DFT results

Within r2SCAN+D3(BJ), monoclinic TiZr2Se3Te3 (space group Cm) is found to have a lattice constant a of 14.38 angstrom, a length of lattice vector b of 3.808 angstrom and a unit-cell parameter c of 9.434 angstrom.
A (100)-oriented film of TlHF2 (≈9-Å-thick layer, indices in the ordered crystal's lattice basis) was studied in GGA-PBEsol, where its lattice constant a equals 5.856 angstrom, its length of lattice vector b equals 7.066 angstrom and its separation of the outermost nuclei along the surface normal equals 7.027 angstrom.
monoclinic intermetallic Mg4Rh2IrAu (space group C2/m) was studied in r²SCAN, where its lattice constant a equals 7.627 angstrom, its length of lattice vector b equals 4.421 angstrom, its unit-cell parameter c equals 7.614 angstrom, its density equals 9.481 g/cm^3, its mean nearest-neighbor separation equals 2.659 angstrom and its average distance from Rh to its 8 nearest neighbors equals 2.701 angstrom.
Within GGA-PBEsol, a substitutional In impurity at the Sn site (InSn) in triclinic lithium tin iodide Li2SnI4 (space group P-1) (on 1 of 5 sublattice sites) is found to have a lattice constant a of 4.367 angstrom, a length of lattice vector b of 7.325 angstrom, a unit-cell parameter c of 8.148 angstrom, an average distance from the dopant site to its 6 nearest neighbors of 3.130 angstrom and a per-atom volume change ΔV/V0 of -0.814 %.
Within r²SCAN, cubic intermetallic NbNiSn (space group F-43m) is found to have a lattice constant a of 5.973 angstrom, a density of 8.424 g/cm^3, a mean nearest-neighbor separation of 2.587 angstrom and a shortest interatomic distance of 2.587 angstrom.
A substitutional Zn impurity at the Ga site (ZnGa) in monoclinic GaAgSTe (space group Cc) (on 1 of 8 sublattice sites) was studied in r²SCAN, where its lattice constant a equals 8.554 angstrom, its length of lattice vector b equals 8.574 angstrom, its unit-cell parameter c equals 6.908 angstrom, its average distance from the dopant site to its 4 nearest neighbors equals 2.483 angstrom and its per-atom volume change ΔV/V0 equals -0.325 %.
A substitutional Au impurity at the Pd site (AuPd) in cubic intermetallic WPd12 (space group Im-3) (on 1 of 24 sublattice sites) was studied in r²SCAN, where its lattice constant a equals 7.401 angstrom, its average distance from the dopant site to its 11 nearest neighbors equals 2.786 angstrom and its per-atom volume change ΔV/V0 equals 0.671 %.
hexagonal intermetallic LaCo (space group P6_3/mmc) was studied in GGA-PBEsol, where its lattice constant a equals 4.667 angstrom and its unit-cell parameter c equals 4.569 angstrom.
A substitutional Sb impurity at the Si site (SbSi) in hexagonal WSi2 (on 1 of 18 sublattice sites) was studied in r²SCAN, where its lattice constant a equals 4.624 angstrom, its unit-cell parameter c equals 6.684 angstrom, its average distance from the dopant site to its 10 nearest neighbors equals 2.720 angstrom and its per-atom volume change ΔV/V0 equals 3.029 %.
Within r²SCAN, a substitutional Sb impurity at the Se site (SbSe) in orthorhombic TiBa2S3Se (space group Immm) (on 1 of 5 sublattice sites) is found to have a lattice constant a of 4.753 angstrom, a length of lattice vector b of 5.005 angstrom, a unit-cell parameter c of 16.00 angstrom, an average distance from the dopant site to its 2 nearest neighbors of 2.710 angstrom and a per-atom volume change ΔV/V0 of 1.760 %.
Within GGA-PBEsol, a substitutional Sr impurity at the K site (SrK) in tetragonal potassium copper nickel fluoride K2CuNiF6 (space group I4/mmm) (on 1 of 6 sublattice sites) is found to have a lattice constant a of 5.704 angstrom, a unit-cell parameter c of 7.968 angstrom, an average distance from the dopant site to its 12 nearest neighbors of 2.735 angstrom and a per-atom volume change ΔV/V0 of 1.992 %.
S substituting for N (site 2 of 3) in YWN3 (space group Pm) (1 in 21) was studied in r²SCAN, where its lattice constant a equals 3.958 angstrom, its length of lattice vector b equals 3.669 angstrom, its unit-cell parameter c equals 5.876 angstrom, its average distance from the dopant atom to the nearest neighboring atom equals 2.299 angstrom and its per-atom volume change ΔV/V0 equals -1.599 %.